Simulation summary

With DFT (r2SCAN), we obtain for a Cu-on-Zn substitution (Cu(Zn)) in Mg₂Zn₃Al [R3̄m] (1 in 12) a DOS near EF (about ±0.4 eV) of 0.299 states/eV per atom. Calculations on a neutral vacant Sr site (Va(Sr)) (site 2 of 2) in Sr₂AuAl [R3m] (52-atom cell) with DFT (LDA) yield a DOS near EF (about ±0.4 eV) of 0.757 states/eV per atom. Calculations on PtPd2Ni5Ge8 [Pm] with DFT (PBEsol) yield a DOS near EF (about ±0.4 eV) of 0.311 states/eV per atom. Calculations on a neutral vacant Pd site (Va(Pd)) in ZrPdTe₄ [P3̄m1] (24-atom cell) with rev-vdW-DF2 yield a DOS near EF (about ±0.4 eV) of 0.569 states/eV per atom. Calculations on a Mg-on-Ag substitution (Mg(Ag)) in CaAgZnSi₂ [I4̄m2] (1 in 5) with hybrid DFT (HSE06) yield a DOS near EF (about ±0.4 eV) of 0.150 states/eV per atom. Calculations on a C-on-P substitution (C(P)) in Ti₄N₂PSb [P6̄m2] (1 in 4) with DFT (r2SCAN) yield a DOS near EF (about ±0.4 eV) of 0.563 states/eV per atom. With HSEsol, we obtain for Au₄Ag₄GaSn [C2] a DOS near EF (about ±0.4 eV) of 0.234 states/eV per atom and an alloy formation enthalpy from the C2/c parent compounds Au₂Ag₂Ga and Au₂Ag₂Sn of 6.875 meV atom⁻¹. With rVV10, we obtain for Ti₉GeTe₁₇ [R3m] a DOS near EF (about ±0.4 eV) of 0.563 states/eV per atom. With hybrid DFT (HSE06), we obtain for Y3PSb2 [C2/m] a DOS near EF (about ±0.4 eV) of 0.117 states/eV per atom. Calculations on a neutral vacant Au site (Va(Au)) in NbAu₂ [I4/mmm] (27-atom cell) with DFT (LDA) yield a DOS near EF (about ±0.4 eV) of 0.739 states/eV per atom. With r2SCAN+SOC, we obtain for a neutral vacant Ba site (Va(Ba)) in BaCuAs [P6₃/mmc] (24-atom cell) (remark: doubtful) a DOS near EF (about ±0.4 eV) of 0.336 states/eV per atom. Calculations on a 2D sheet of TiSn₃S₂Se₆ with DFT (PBEsol) yield a DOS near EF (about ±0.4 eV) of 0.225 states/eV per atom. With DFT (PBEsol), we obtain for neutral interstitial F (Fᵢ) in NiRhF₆ [R3̄] (32-atom cell) a DOS near EF (about ±0.4 eV) of 0.593 states/eV per atom, a spin polarisation near the Fermi level of -41.32 %, a total spin moment ms of the cell of 10.91 μB and a highest spin magnetic moment among all atomic sites of 1.745 μB. With rVV10, we obtain for VPt₃Te₈ [P3̄m1] a DOS near EF (about ±0.4 eV) of 0.532 states/eV per atom, a spin polarisation near the Fermi level of 39.60 % and a highest spin magnetic moment among all atomic sites of 1.918 μB. Calculations on a Sb-on-Pd substitution (Sb(Pd)) in B2 PdCu [Pm3̄m] (1 in 16) with DFT (PBEsol) (remark: doubtful) yield a DOS near EF (about ±0.4 eV) of 0.595 states/eV per atom. With DFT (r2SCAN), we obtain for a neutral vacant Se site (Va(Se)) in La₂SbSe [P4/mmm] (32-atom cell) a DOS near EF (about ±0.4 eV) of 0.492 states/eV per atom. Calculations on ZrRuAu₂ [P4/mmm] with AM05 (remark: doubtful) yield a DOS near EF (about ±0.4 eV) of 0.238 states/eV per atom. With SG4, we obtain for a neutral Cu vacancy in ZrCuAl2 [P4/mmm] (32-atom cell) a DOS near EF (about ±0.4 eV) of 0.434 states/eV per atom. Calculations on a neutral Zn antisite on the Pd site (Zn(Pd)) (site 1 of 7) in Pd₁₄ZnAs [Amm2] (32-atom cell) with hybrid DFT (HSE06) yield a DOS near EF (about ±0.4 eV) of 0.642 states/eV per atom. With DFT (LDA), we obtain for Ge substituting for Bi in LaYBi2 [R-3m] (1 in 14) a DOS near EF (about ±0.4 eV) of 0.303 states/eV per atom. Calculations on Pd substituting for Si (12-fold site) in TiSi2 [C2/c] (1 in 20) with WC yield a DOS near EF (about ±0.4 eV) of 0.361 states/eV per atom. Calculations on TiTa₂W₈ [C2/m] with vdW-DF3-opt1 yield a DOS near EF (about ±0.4 eV) of 0.541 states/eV per atom. Calculations on CaAu8Al4 [C2/m] with AM05 yield a DOS near EF (about ±0.4 eV) of 0.318 states/eV per atom. Calculations on TiHfCN [Pmm2] with SCAN+rVV10 yield a DOS near EF (about ±0.4 eV) of 0.269 states/eV per atom. With DFT (LDA), we obtain for Si substituting for Ga in La2GaAl5 [Amm2] (1 in 4) a DOS near EF (about ±0.4 eV) of 0.307 states/eV per atom. Calculations on a neutral vacant Ga site (Va(Ga)) (5-fold site) in SrRhGa₃ [I4mm] (25-atom cell) with rMS-RPBEl yield a DOS near EF (about ±0.4 eV) of 0.525 states/eV per atom. Calculations on an In-on-Sn substitution (In(Sn)) (site 1 of 2) in Ni₈AgCu₄Sn₃ [Pmmm] (1 in 6) with DFT (r2SCAN) yield a DOS near EF (about ±0.4 eV) of 0.458 states/eV per atom. Calculations on W₂NCl₈ [P1̄] with hybrid DFT (HSE06) yield a DOS near EF (about ±0.4 eV) of 0.257 states/eV per atom. Calculations on a P-on-Ge substitution (P(Ge)) (site 3 of 7) in Ge₇C [Pm] (1 in 28) with HSE12s yield a DOS near EF (about ±0.4 eV) of 0.096 states/eV per atom. With DFT (r2SCAN), we obtain for a Mn-on-Mg substitution (Mn(Mg)) (next to 4 Ir, 4 Mg and 3 Si) in Mg₃Ir₂ZnSi₂ [P3m1] (1 in 12) a DOS near EF (about ±0.4 eV) of 0.247 states/eV per atom, a spin polarisation near the Fermi level of 9.50 %, a total spin moment ms of the cell of 4.389 μB and a highest spin magnetic moment among all atomic sites of 4.207 μB. Calculations on an Au-on-Ni substitution (Au(Ni)) in HfCoNiSi₃ [R3m] (1 in 4) with OFR2 yield a DOS near EF (about ±0.4 eV) of 0.396 states/eV per atom. With DFT (LDA), we obtain for a Pt-on-Ni substitution (Pt(Ni)) in HfZrNi₂Ge₄ [P4mm] (1 in 8) a DOS near EF (about ±0.4 eV) of 0.611 states/eV per atom.